Calculated properties

Task: estimate the r2SCAN+rVV10 result for the thallium promethium holmium selenide Tl₃Pm₂HoSe₆ (space group C2/m, monoclinic).
Answer: volume 29.3 A^3/atom

Q: What does r2SCAN+rVV10 give for the gadolinium scandium selenide GdSc₂Se₄ (space group P2/m, monoclinic)?
A: The volume is 24.4 A^3/atom.